Calculated properties

crystal; space group; system; functional; result
RhBe8Sn3Si4As16; I-4; -; r2SCANh; cell volume per atom 20.0 A^3/atom
orthorhombic Co2N; Pnnm, No. 58; Zn as a dilute alloying solute; r2SCAN; "E_sol(Zn_Co) 0.49 eV; Co-site substitutional solution enthalpy of Zn at solute saturation 0.73 eV; Zn_Co defect relaxation volume ΔV_rel 3.6 Å^3"
orthorhombic Ga2SrSe4; Cccm, No. 66; -; HSE06; "computed minimum direct band gap 2.90 eV; computed electronic band gap Eg with SOC included 2.76 eV"
hexagonal InGdO3; -; -; HSE06; enthalpy of formation -2.60 eV/atom
orthorhombic K2AsP2; Fmmm, No. 69; -; optB86b-vdW; "calculated density 2.47 g/cm3; decomposition energy (negative if stable) 14 meV atom⁻¹"
hexagonal NiCoGe; P63/mmc, No. 194; -; r2SCAN; "maximum local magnetic moment 1.08 Bohr magnetons; μ_0M_s 0.00 T; absolute value of the spin polarization at EF 0.00 %; magnetic energy difference ΔE = E_other − EFM (lowest-energy other order) -24 meV per magnetic atom"
tetragonal ordered Mg0.2Hg0.8S; I-4m2, No. 119; iron interstitial defect; r2SCAN+rVV10, against HSE06's band edges; deepest defect level measured from the nearest band edge 0.13 eV
LaZrN2; R-3m; -; r2SCAN; K0 189 GPa
Hf4TaN4; I4/m; (001) surface; LDA; E_surf 2.01 J/m^2
orthorhombic Be15PbSe8S8; Fmm2, No. 42; -; r2SCANh; net magnetic moment μ 0.00 μB per atom
tetragonal ZrS; P4/nmm, No. 129; -; r2SCAN; "calculated density 5.68 g/cm3; decomposition energy (negative if stable) 197 meV atom⁻¹; cohesive energy 5.99 eV/atom; total DOS at the Fermi energy 0.67 per eV per atom"
triclinic Ga11NiSe30; P1, No. 1; -; r2SCAN+rVV10; net magnetic moment μ 0.00 μB per atom
CdZn2Te3; Imm2; -; DD-r2SCANH with spin-orbit coupling; computed bandgap 1.89 eV
cubic Au7Cu(110) slab; Fm-3m, No. 225; -; r2SCAN; E_surf 1.04 J/m^2
TaWSi4; P4/mmm; -; r2SCAN; net magnetic moment μ 0.00 μB per atom
tetragonal Al2In2Ba; I4/mmm, No. 139; -; r2SCAN+rVV10; cell volume per atom 26.3 A^3/atom
Ba24FeZr5O36; P1; -; r2SCAN; "modulus of rigidity (G) 38 GPa; modulus of elasticity in tension 98 GPa"
Ba7SnAs16S32; P1; -; HSEsol; cell volume per atom 26.1 A^3/atom
monoclinic SnTiZr2O8; P2, No. 3; -; r2SCAN; "modulus of rigidity (G) 75 GPa; modulus of elasticity in tension 199 GPa"
weberite-type La3TaO7; Cmcm; -; r2SCAN+rVV10; "modulus of rigidity (G) 73 GPa; modulus of elasticity in tension 185 GPa"
hexagonal ordered Cs0.75K0.25(0001) slab; P63/mmc, No. 194; -; r2SCAN+rVV10; E_surf 0.10 J/m^2
orthorhombic Fe2ThSiC; Cmcm, No. 63; spin-unpolarized; r2SCAN+rVV10; "calculated density 9.20 g/cm3; cohesive energy 6.08 eV/atom; total DOS at the Fermi energy 0.565 per eV per atom"
Sb4Te3Se3; Cm; -; optB86b-vdW; E_exf per unit area 23.6 meV Å⁻²
monoclinic Hg3Te2S; Cc, No. 9; -; r2SCAN+rVV10; "modulus of rigidity (G) 13 GPa; modulus of elasticity in tension 36 GPa"